bare Mo(110), reaction MoO2Cl2 → MoO2Cl* + Cl* at a full inhibitor layer of aniline (bound by aniline → C6H6N* + ½ H2; 2.6 per nm²), 1.54 nm² cell, gas at 10 Pa by transition-state theory on rev-vdW-DF2//r²SCAN+rVV10 (remark: not checked against measurements; from a constrained structure, not a true saddle; the adsorbed precursor is ionized, so this holds only at about one per cell; the top may be a constrained point on the way into the layer; with estimated vibrations) → base-10 logarithm of the unimolecular rate constant from the adsorbed state in s⁻¹ at 400 °C 4.4
gaseous ZnCl(hfac), name: chloro(hexafluoroacetylacetonato)zinc by r²SCAN-D4//ωB97X-D3(BJ) (remark: not checked against measurements) → ionisation energy (vertical) 10.07 eV, AIE 9.92 eV, vertical electron affinity EA_v 1.76 eV, electron affinity E(optimized neutral) − E(optimized anion) 2.35 eV, VDE of the anion 2.69 eV
Rh(CH2CHCH2)3 on NH-precovered Rh(111) (3.8 NH/nm²), 1.57 nm² cell by RPBE//rev-vdW-DF2 (remark: the same calculation in rev-vdW-DF2 missed its lab check on clean surfaces; it may split as it lands; it binds differently on the clean surface) → adsorption energy difference from the bare surface (positive if weaker) 0.41 eV
single Ir atom on free-standing ML 1T-PtSe2 with a top-bottom Se vacancy pair at the shortest possible separation by HSE06+rVV10 on r²SCAN+rVV10 geometries (remark: the same calculation in r2SCAN+rVV10 missed its lab check) → energy at the penetration transition state, referenced to the free atom -4.39 eV, transition-state energy for passing through the sheet, relative to an adatom on the pristine sheet -1.01 eV
reaction Ti(N(CH3)2)* → Ti* + N(CH3)2* on Si-terminated C49-TiSi2(021) (axes a < c < b) by harmonic transition-state theory on optB88-vdW//rev-vdW-DF2 (remark: the same calculation in rev-vdW-DF2 missed its lab check on barriers) → log₁₀ of the forward rate constant k_f (s⁻¹) at 200 °C -3.5, log₁₀ of the forward rate constant k_f (s⁻¹) at 300 °C -0.9, log₁₀ of the forward rate constant k_f (s⁻¹) at 400 °C 0.9, log10 of the reverse reaction rate per site in s⁻¹ at unit coverages and 300 °C 4.0
GaInZnO4 in R3m, barium on the indium site by r²SCAN with HSE06 band edges (remark: this method missed its lab check on levels) → zero-phonon line energy E_ZPL for capture of an electron by the defect with charge 0 2.28 eV, structural relaxation energy after a defect of charge 0 captures an electron 0.76 eV, average phonon energy for electron capture in charge state 0 43 meV, lower-bound estimate of the Huang–Rhys parameter S for electron trapping in charge state 0 17.6, classical barrier for nonradiative electron capture in the 0 charge state 0.77 eV, emission FWHM at 300 K for electron capture in charge state 0 0.51 eV
HCl adsorbed on the clean TiC(100) surface, coverage 0.82 per nm², reacted: split into Cl (on Ti) and H (on C), 1 Cl-H bond opened by r²SCAN+rVV10 → net Bader charge on the adsorbate's original atoms -0.73 e, adsorption-induced work function change -0.29 eV
pristine W(110), reaction MoCl5 → MoCl5* (between the inhibitors) at a full inhibitor layer of ethanol (bound by EtOH → C2H5O* + ½ H2; 6.7 per nm²), 1.48 nm² cell by rev-vdW-DF2//r²SCAN+rVV10 (remark: not checked against measurements; the adsorbed precursor is ionized, so this holds only at about one per cell; the inhibitors move aside, over an unknown barrier; the top may be a constrained point on the way into the layer) → E_TS − E_IS, with the adsorbed state as initial state (IS) 1.85 eV
splitting of chemisorbed Ta(CH3)2Cl2 into adsorbed Ta(CH3)2Cl and a chlorine adatom on Al-terminated Al3Ta(110) by harmonic transition-state theory on rev-vdW-DF2 (remark: this method missed its lab check on barriers) → log₁₀ of the forward rate constant k_f (s⁻¹) at 200 °C 7.3, log₁₀ of the forward rate constant k_f (s⁻¹) at 300 °C 8.3, log₁₀ of the forward rate constant k_f (s⁻¹) at 400 °C 9.0, log10 of the reverse reaction rate per site in s⁻¹ at unit coverages and 300 °C 9.7
an isolated pair of neutral La and Au atoms, lowest electronic state found by scalar-relativistic r²SCAN → energy of the second-lowest electron configuration found relative to the lowest at r = 1.8 Å 0.11 eV, energy of the second-lowest electron configuration found relative to the lowest at r = 2 Å 0.16 eV, energy of the second-lowest electron configuration found relative to the lowest at r = 2.2 Å 0.01 eV, energy of the second-lowest electron configuration found relative to the lowest at r = 2.4 Å 0.16 eV
slab model of the tetragonal ZrO2 (101) surface (P42/nmc, free-standing, 2 cation layers), indexed on a 3.6 × 3.6 × 5.2 Å cell, bare by r²SCAN+rVV10 (remark: not checked against measurements; the k-mesh can miss a band edge) → ionisation energy (mean of both faces) 7.15 eV, average electron affinity (EA) of the top and bottom surfaces 2.80 eV, calculated energy gap (counting any surface states) 4.34 eV
a-InGaZnO (In:Ga:Zn = 3:1:2), O atom (bonded to 3 In and 1 Zn; 2.72 Å from the defect) at an O vacancy (charge +2; the missing O was bonded to 1 In and 3 Zn; nearest metals Zn at 2.2 Å, In at 2.3 Å, Zn at 2.5 Å, Zn at 2.5 Å and Zn at 3.4 Å) by DFT-r2SCAN (remark: such values missed their lab check; a learned potential made the glass) → ¹⁷O quadrupole coupling C_Q (eQV_zz/h) -4.24 MHz, asymmetry parameter η of the electric field gradient tensor 0.59
aqueous-phase Ta–O bond scission via O-attack of NH2OH on the Ta2O5 model cluster TaO(OH)2-OTaO(OH)2, 3 further explicit waters, etchant at 1 mol/L, a path on which the metal first binds the new group by ωB97M-V/SMD//B3LYP-D4 (remark: this method missed its lab check; includes the metal's uptake of water; the metal may hold too few waters; forms with a further bridge, which can be much lower, were left out) → Gibbs free energy of the reactant complex relative to the separated reactants at 25 °C -54.4 kJ mol⁻¹, free energy of TS1 (Ta–O formation with H transfer) relative to the isolated reactants at 25 °C -42.0 kJ mol⁻¹, G_rel of the 1st intermediate (intact bond, new metal-bound group other than H2O, T = 25 °C, referenced to separated reactants) -82.0 kJ mol⁻¹, Gibbs free energy of the second transition state (H transfer) relative to the separated reactants at 25 °C -59.7 kJ mol⁻¹, Gibbs free energy of the second intermediate (bond intact, new non-water ligand on the metal) relative to the separated reactants at 25 °C -63.2 kJ mol⁻¹, Gibbs free energy of TS3 (Ta-O bond cleavage) relative to the separated reactants at 25 °C -28.9 kJ mol⁻¹
gas-phase reaction Nb(N(CH3)2)5 → NbH(N(CH3)2)4 + CH3NCH2 by rev-vdW-DF2//PBE0-D3(BJ) (remark: not checked against measurements) → molar reaction enthalpy at 298 K 151.8 kJ mol⁻¹
gaseous nBuOH, name: 1-butanol by PBE0-D3(BJ)//ωB97X-D3(BJ) (remark: not checked against measurements) → adiabatic ionization energy (rearranged cation) 9.26 eV
surface reaction cyclo[C(CH2CH3)CH2CH2CH2CHCH](ads) → cyclo[C(CH2CH3)CH2CH2CHCHCH](ads) + H(ads) on Ru(10-11) by RPBE//rev-vdW-DF2 (remark: not checked against measurements) → ΔE_rxn (species adsorbed separately) -0.38 eV
dissociative electron attachment to gas-phase CF3CH2CHF2 yielding CF3CH2CHF⁻ + F, parent molecule: 1,1,1,3,3-pentafluoropropane by ωB97M-V//ωB97X-D3(BJ) (remark: not checked against measurements) → E_th (thermochemical, 0 K) 4.31 eV
interstitial H near the interface of SiO2 on Si0.75Ge0.25(001) strained to Si, 3.9 Å into the Si0.75Ge0.25 from interface 2, bonded to 2 Si at charge +1, bonded to 1 Si at charge -1 by DFT-r2SCAN (remark: one site in one model; shallow levels aren't counted) → energetically favoured charge state with E_F at the top of the Si0.75Ge0.25 valence band 1 e, q (E_F at Si0.75Ge0.25 CBM) -1 e
bare TiN(100), reaction [C4H9S]* + MoOF4 → F* + [C4H9S]MoOF3* at a full inhibitor layer of butanethiol (bound by BuSH → C4H9S* + ½ H2; 5.6 per nm²), 1.78 nm² cell, gas at 10 Pa by transition-state theory on r²SCAN+rVV10 (remark: not checked against measurements; from a constrained structure, not a true saddle; in the adsorbed product the ligand only bridges to the surface; other bonds change too; the reference layer relaxed to a lower form; the top may be a constrained point on the way into the layer; with estimated vibrations) → common logarithm of the rate coefficient for the reverse process (per second) at 400 °C -2.7
2H-AlN, carbon on the nitrogen site, charge 0, spin 1/2, about Cs symmetry by DFT-HSE06 → integrated spin density summed over all Al sites 0.14 electrons, integrated spin density summed over all C sites 0.62 electrons, integrated spin density summed over all N sites 0.24 electrons
gas-phase electron-impact dissociative ionization RhBr(CO)2 + e⁻ → CO⁺ + RhBr(CO) + 2e⁻ by ωB97M-V//ωB97X-D3(BJ) (remark: not checked against measurements) → E_th (thermochemical, 0 K) 15.85 eV
AlRh in Pm-3m, randomly located carbon interstitial defects (C_i), 2.8 per 100 lattice sites by DFT-PBEsol (remark: a cell changed shape, which a film might not allow) → typical C–C nearest-neighbor distance 4.22 Å, typical separation of C from its nearest Al neighbour 1.88 Å, typical separation of C from its nearest Rh neighbour 2.09 Å, typical Al–Al nearest-neighbor distance 2.93 Å, typical separation of Al from its nearest Rh neighbour 2.55 Å, typical Rh–Rh nearest-neighbor distance 2.93 Å
bare GaAs(110), intact adsorbed SiMe3(NMe2), coverage 0.74 per nm² by r²SCAN on r²SCAN+rVV10 geometries → vacuum level with the adsorbate relative to that of the adsorbate-free surface -1.01 eV
single Cu adatom on monolayer h-BN by DFT-PBEsol (remark: the same calculation in r2SCAN+rVV10 missed its lab check on metal adatoms) → adatom adsorption energy, E_ads = E(slab+atom) − E(slab) − E(atom) -0.477 eV
the aqueous cleavage of the Si-N bond of Si(NH2)3-NHSi(CH3)3 (a cluster model of SiCN) by acid hydrolysis with H3O⁺, 3 further explicit waters, etchant at 1 mol/L, associative path by PBE0-D3(BJ)/SMD//B3LYP-D4 (remark: this method missed its lab check) → free energy of adduct intermediate IM3 with respect to the isolated reactants at 25 °C -87.9 kJ mol⁻¹, ΔG for forming the fourth intermediate, an adduct, from the isolated reactants at 25 °C -42.4 kJ mol⁻¹, TS5 Gibbs free energy w.r.t. reactants at infinite separation (H transfer, 25 °C) -39.0 kJ mol⁻¹, ΔG of the fifth intermediate (adduct) vs. separated reactants at 25 °C -65.0 kJ mol⁻¹, Gibbs free energy of the product complex relative to the separated reactants at 25 °C -119.7 kJ mol⁻¹
Pca2_1 Hf0.5Zr0.5O2 (001) slab in vacuum (6 cation layers), polar axis c, Hf and Zr in alternate planes, 1×2 cell, with 2 × (OH⁻ added on the positive face and H⁺ added on the negative face), doped with 2 N for O and 1 O vacancy per 53 Å² cell, dopants in the outermost cation layer at the polarization's negative face by r²SCAN on r²SCAN+rVV10 geometries (remark: not checked against measurements; includes a lasting rearrangement of the host; sensitive to the arrangement of H) → doping-induced shift of the vacuum level at the positive polar face relative to that at the negative polar face -1.05 eV
BBB/Al3Ti(110) (Al-terminated) by rev-vdW-DF2 (remark: the surface itself rearranges) → q_ads (Bader) -4.05 e, work-function difference between the surface with and without the adsorbate, one adsorbate per 1.4 nm² 0.04 eV, highest harmonic vibrational frequency of the adsorbate 1043 cm^-1
a-Al2O3 with an OH site density of 7.2 sites/nm², H2 adsorbed on a full inhibitor layer of (diethylamino)trimethylsilane (bound by SiMe3(NEt2) + H* → SiC3H9* + C4H11N; 2.7 per nm²), 1.11 nm² cell, gas at 10 Pa by transition-state theory on ωB97M-V//r²SCAN+rVV10 (remark: r2SCAN+rVV10 missed its lab check on layers' densities and losses; one patch of a glass that a learned potential made; the slab has a lower form) → log10 of the equilibrium site occupancy (fraction of sites) by the intact molecule at 250 °C, neglecting reactions -7.8
hexafluoroacetylacetone (enol) adsorbed on amorphous HfO2 with 6.7 OH per nm², coverage 0.84 per nm², intact by r²SCAN+rVV10 (remark: not checked against measurements; one small patch, and a learned potential made the glass; at best metastable, as a reacted form is lower in r2SCAN+rVV10; a bond of the surface opens) → electronic adsorption energy ΔE_ads, exothermic negative -1.44 eV
a-In2O3, O atom (bonded to 4 In at 2.08 to 2.54 Å), defect-free, quenched sample 1 by r²SCAN with semicore states (remark: such values missed their lab check; a learned potential made the glass) → ¹⁷O quadrupole coupling C_Q (eQV_zz/h) -2.75 MHz
(OH + H)/Ge(100)-(2×1) with one pair on every dimer and all pairs oriented alike along the row, band of the bend of OH bonded to Ge (4 modes per cell) at the reacting site before the step O-H* + SiMe3(NMe2) → O-SiMe3* + HNMe2, 1.3 nm² cell by r²SCAN+rVV10 → harmonic band position averaged over modes with intensities as weights 948 cm^-1, harmonic frequency with H replaced by D 702 cm^-1
gaseous ZrCp(OH), name: (cyclopentadienyl)(hydroxo)zirconium by PBE0-D3(BJ)//ωB97X-D3(BJ) (remark: the singlet is spin-contaminated, so the true gap is probably about twice this) → triplet-to-singlet electronic energy change 0.15 eV